DFT results

Within r2SCAN, lead molybdenum oxide in I4_1/amd, #141 (gap: own, wavelength: 589, thickness: 500) is found to have a 589 nm birefringence of 0.233 and an Abbe number of 14.7. When PbMoO4 (wulfenite, I41/a) is measured, the size of the birefringence is 0.121 (at 589 nm, uniaxial negative).
Br10PtY6 in P-1, #2 was studied in an independent-particle absorption spectrum (r2SCAN+rVV10, shifted to HSE06's gap), where its 589 nm birefringence equals 0.581, its refractive index at 589 nm equals 2.00 and its calculated blueshift of the optical absorption onset from the electronic band gap equals 0.15 eV.
Within an independent-particle absorption spectrum (r2SCAN+rVV10, shifted to HSE06's gap), In2Sn17 in C2 is found to have a 589 nm birefringence of 0.267, a refractive index at 589 nm of 4.45 and a calculated blueshift of the optical absorption onset from the electronic band gap of 0.37 eV.
BK3O13Sb4 in P-1, #2 was studied in an independent-particle absorption spectrum (r2SCAN, shifted to HSE06's gap), where its 589 nm birefringence equals 0.020, its refractive index at 589 nm equals 1.76 and its calculated blueshift of the optical absorption onset from the electronic band gap equals 0.73 eV.
Within an independent-particle absorption spectrum (r2SCAN+rVV10, shifted to HSE06's gap), Tc4O11F6 in P-1 is found to have a 589 nm birefringence of 0.294, a refractive index at 589 nm of 2.28 and a calculated blueshift of the optical absorption onset from the electronic band gap of 0.38 eV.
Within an independent-particle absorption spectrum (r2SCAN+rVV10, shifted to HSE06's gap), AuBr3Rb in C2/m, #12 (remark: on HSE06's gap) is found to have a 589 nm birefringence of 0.954 and a refractive index at 589 nm of 1.54.
Within an independent-particle absorption spectrum (r2SCAN+rVV10, shifted to HSE06's gap), NaBaCuO3 in Cmcm is found to have a 589 nm birefringence of 0.970, a refractive index at 589 nm of 2.26 and a calculated blueshift of the optical absorption onset from the electronic band gap of 0.06 eV.
Within an independent-particle absorption spectrum (r2SCAN+rVV10, shifted to HSE06's gap), Br6In2Zr in I4/m, #87 is found to have a 589 nm birefringence of 0.013, a refractive index at 589 nm of 2.39 and a calculated blueshift of the optical absorption onset from the electronic band gap of 0.29 eV.